Simulation summary

## ferroelectric orthorhombic hafnium(IV) oxide, Li_Hf center
r2SCAN with HSE06 band edges results
zero phonon line (electron capture at charge -1): 4.32 eV
relaxation energy (electron capture at charge -1): 3.86 eV
mean phonon energy (electron capture at charge -1): 59 meV
lower bound on the Huang Rhys factor (electron capture at charge -1): 65.2
classical barrier to nonradiative capture (electron capture at charge -1): 0.01 eV